{"formula": "TiCl4 adsorbed on the CH3CH(CH2)CH3-precovered Al-terminated Al3Ti(110) surface (3.6 CH3CH(CH2)CH3/nm²)", "case": "periodic surface cell of 1.4 square nanometres", "xc": "r²SCAN+rVV10//rev-vdW-DF2", "remark": "a rough estimate, and no saddle", "energy for the molecule to squeeze through the adlayer, with the gas-phase molecule as zero [eV]": 0.43}
{"formula": "RuF5 on Ru/Si-terminated CsCl-type RuSi(110) precovered with 6.2 Cl atoms per square nanometre", "case": "periodic surface cell of 0.97 square nanometres", "xc": "optB88-vdW//rev-vdW-DF2", "remark": "the search may have missed a lower arrangement of the layer; a rough estimate, and no saddle", "energy for the molecule to squeeze through the adlayer, with the gas-phase molecule as zero [eV]": 0.02}
{"formula": "Al(CH3CH(CH2)CH3)3 adsorbed on Al-terminated θ-CuAl2(001) precovered with 7.1 Cl per nm²", "case": "1.83 nm² cell", "xc": "optB88-vdW//rev-vdW-DF2", "remark": "a rough estimate, and no saddle; the path's top lies elsewhere", "energy for the molecule to squeeze through the adlayer, with the gas-phase molecule as zero [eV]": 0.40}
{"formula": "AlH(CH3)2 on aluminum-terminated γ-TiAl(110) with a pre-existing bromine coverage of 7.3 atoms per nm²", "case": "periodic surface cell of 1.37 square nanometres", "xc": "RPBE//rev-vdW-DF2", "remark": "the layer has a lower arrangement that the search missed; may include a further rebuilding of the surface; a rough estimate, and no saddle", "energy for the molecule to squeeze through the adlayer, with the gas-phase molecule as zero [eV]": 0.56}
{"formula": "Si2H6 adsorbed on Si-terminated NbSi2(10-12) precovered with 9.1 Cl per nm²", "case": "1.53 nm² cell", "xc": "rev-vdW-DF2", "remark": "the layer has a lower arrangement that the search missed; the search may have missed a lower arrangement of the layer; may include a further rebuilding of the surface; a rough estimate, and no saddle", "energy for the molecule to squeeze through the adlayer, with the gas-phase molecule as zero [eV]": 1.50}
{"formula": "Si3H8 on the Si-terminated (110) surface of Mo3Si precovered with 7.4 Br/nm²", "case": "periodic surface cell of 1.35 square nanometres", "xc": "r²SCAN+rVV10//rev-vdW-DF2", "remark": "a rough estimate, and no saddle", "energy for the molecule to squeeze through the adlayer, with the gas-phase molecule as zero [eV]": 0.79}
{"formula": "H2 adsorbed on the Mo(321) surface precovered with 7.2 × 10^14 Cl atoms/cm²", "case": "periodic surface cell of 1.11 square nanometres", "xc": "rev-vdW-DF2", "remark": "a rough estimate, and no saddle", "energy for the molecule to squeeze through the adlayer, with the gas-phase molecule as zero [eV]": 0.26}
{"formula": "Zn(C2H5)2 adsorbate on Ir(111) precovered with acetylacetonate (acac) at an areal density of 3.1 nm⁻²", "case": "1.61 nm² cell, acac: acetylacetonate", "xc": "optB88-vdW//rev-vdW-DF2", "remark": "the layer has a lower arrangement that the search missed; the search may have missed a lower arrangement of the layer; a rough estimate, and no saddle", "energy for the molecule to squeeze through the adlayer, with the gas-phase molecule as zero [eV]": 0.41}
{"formula": "Si2H6 adsorbed on Si-terminated C54-TiSi2(111) precovered with 3.9 (Cp) per nm²", "case": "periodic surface cell of 1.82 square nanometres", "xc": "optB88-vdW//rev-vdW-DF2", "remark": "the layer has a lower arrangement that the search missed; a rough estimate, and no saddle", "energy for the molecule to squeeze through the adlayer, with the gas-phase molecule as zero [eV]": 0.71}
{"formula": "SiH3CH3 on the Si-terminated (10-12) surface of TaSi2 precovered with 6.5 I/nm²", "case": "periodic surface cell of 1.53 square nanometres", "xc": "r²SCAN+rVV10//rev-vdW-DF2", "remark": "a rough estimate, and no saddle; the path's top lies elsewhere", "energy for the molecule to squeeze through the adlayer, with the gas-phase molecule as zero [eV]": 1.20}